1. TaNbCo4 (space group F-43m), no spin: GGA-PBEsol average volume per atom 12.2 Å³ per atom
2. In4C3 (space group R-3m): AM05 average volume per atom 17.0 Å³ per atom